First-principles data

crystal  space group  case  theory  remark  result
(001) silver perrhenate surface  I4<sub>1</sub>/a, no. 88  5.7 Å thick  r²SCAN  -  ionization potential 7.32 eV
(010) BeHgZnTe<sub>3</sub> surface  Cm, no. 8  8.5 Å thick  PBE+D3(BJ)  -  electron affinity 3.47 eV
InAlP2  P-4m2  (100) surface, 18.0 Å film  r2SCAN+D3(BJ)  doubtful: it includes the strain energy of another functional's geometry  surface energy 0.99 J/m²
Cu<sub>2</sub>In<sub>2</sub>STe<sub>2</sub>Se  P1, no. 1  -  r²SCAN  doubtful: it includes the strain energy of another functional's geometry  energy of mixing from Cu2In2SSe3 and Cu2In2STe3 in the C2 structure 3.096 meV/atom
(11-20) ordered Ge<sub>0.25</sub>Si<sub>0.75</sub> surface  P3m1, no. 156  5.8-Å-thick slab passivated with hydrogen  HSE  -  electron affinity 2.70 eV
ordered SnSe<sub>0.5</sub>Te<sub>0.5</sub>  R-3m, no. 166  neutral vacant selenium site (Va<sub>Se</sub>), supercell size: 28 atoms, reference: pure elements  PET-OMat-S (machine-learned potential)  -  defect formation energy 1.92 eV
alpha-quartz GeO2  P3221  (0001) surface, 9.6 Å film  rev-vdW-DF2  -  surface energy 1.03 J/m²
ordered Cd<sub>0.5</sub>Hg<sub>0.5</sub>Cl<sub>2</sub>  C2/m, no. 12  free-standing 2D crystal, number of layers: 2  r2SCAN+D3(BJ)  -  theoretical smallest direct gap 3.006 eV
MgZnSn2O6  R3  -  DFT-LDA  -  hole mass (harmonic mean over directions) 2.154 m_e
Re7B3  P63mc  W substituting for Re (site 3 of 3), 3.57% W  GGA-PBEsol  -  density of states within about 0.4 eV of the Fermi level 0.505 states/eV per atom
SrMg2FeH8  P-3m1  (10-10) surface, 3.9 Å film  GGA-PBEsol  doubtful  surface energy 0.65 J/m²
CrMnAs<sub>2</sub>  -  (010)-oriented film, slab thickness of about 12 Å, surface indexed in the ordered cell  GGA-PBE  -  density of states within about 0.2 eV of the Fermi level 0.681 states/eV per atom; spin polarisation near the Fermi level -6.27 %; largest spin moment on one atom 2.585 μB
dicopper antimonide  P4/nmm, no. 129  nickel incorporated on the copper sublattice (Ni<sub>Cu</sub>) (12-fold site), -1.5% biaxial strain in the (001) plane, 1/16 doping  r2SCAN+rVV10  doubtful: it includes the strain energy of another functional's geometry  substitution energy -0.40 eV
Hf<sub>2</sub>TiSnS<sub>8</sub>  Pm, no. 6  free-standing 2D crystal, layer number N = 1  GGA-PBE  doubtful: it includes the strain energy of another functional's geometry  energy of formation -1.20 eV per atom
rock-salt PbTe  Fm-3m  (001) surface, 9.6 Å film  GGA-PBEsol  -  mean distance to the nearest neighbour 3.130 Å; distance between the film's outermost nuclei 6.370 Å; shortest distance between two atoms 3.075 Å
NbMoSe4  Cm  -  rev-vdW-DF2  -  volume 20.9 Å³ per atom